1. gaseous InMePh, name: methyl(phenyl)indium: binary-encounter-Bethe (BEB) theory on G0W0 levels//ωB97X-D3(BJ) (remark: this method missed its lab check) maximum of the total ionization cross section σ<sub>ion</sub>(E) for electron collisions 22.6 Å²
2. glassy GeO<sub>2</sub>, one NH3 molecule, site of lowest insertion energy in one supercell, nearest atom of the unperturbed glass 2.35 Å from its center, tightest contact N–Ge 2.09 Å: r²SCAN+rVV10 (remark: not checked against measurements; a learned potential made the glass) solution energy (relative to the free gas, negative if bound) -1.22 eV, ZPE correction to the solution energy 0.15 eV